Computed values

formula; case; functional; remark; result
reaction Mo(N(CH3)2)(NH)* → Mo(HN(CH3)2)N* on Mo/N-terminated β-Mo2N(001); -; rev-vdW-DF2; this method missed its lab check; activation energy (Ea) relative to the adsorbed reactant state 2.21 eV
reaction MoH2Cp2* → MoH2(cyclo[CCHCHCHCH])(Cp)* + H* on Mo(110) precovered with 4.6 NH per nm²; 1.75 nm² cell; optB88-vdW//rev-vdW-DF2; the same calculation in rev-vdW-DF2 missed its lab check on clean surfaces' barriers; "activation energy (Ea) relative to the adsorbed reactant state 1.19 eV; transition-state level on the energy profile, with the gas-phase reactant as zero -2.50 eV"